N2 adsorbed on α-cristobalite SiO2(101) with 4.9 single silanols per nm², coverage 0.61 per nm², intact; RPBE-D3//r2SCAN+rVV10 (remark: the same calculation in r2SCAN+rVV10 missed its lab check); adsorption energy (negative if bound) -0.14 eV